DFT results

LDA gives AgCuIn2 (space group Pmm2) (at 4 GPa) a theoretical VBM–CBM gap of 0.00 eV.
GW (G₀W₀@PBE) predicts that HfSi2O6 (space group C2) has a theoretical VBM–CBM gap of 7.33 eV.
PBE gives InGaAl2N4 (space group P-42m, #111) a theoretical VBM–CBM gap of 1.76 eV.
LDA gives a 2D form of PbZrBr<sub>6</sub> (biaxial in-plane strain ε = -3%) a theoretical VBM–CBM gap of 2.47 eV.
r2SCAN predicts that VNbS<sub>4</sub> (space group P2<sub>1</sub>/c) has a theoretical VBM–CBM gap of 0.00 eV.
In experiments on unstrained GaN (wurtzite, P63mc), the band gap is 3.39 eV (298 K). HSE06@PBE predicts that wurtzite GaN (+2% [1-100] uniaxial strain, lateral dimensions fixed) has a theoretical VBM–CBM gap of 2.74 eV.
PBE0@PBE gives 3R-MoS<sub>2</sub> (space group R3m) a theoretical VBM–CBM gap of 1.91 eV.
In experiments on unstrained GeO2 (rutile, P42/mnm), the band gap is 4.6 eV. HSE06 predicts that rutile GeO2 (space group P42/mnm) (-1% biaxial strain in the (001) plane) has a theoretical VBM–CBM gap of 3.29 eV.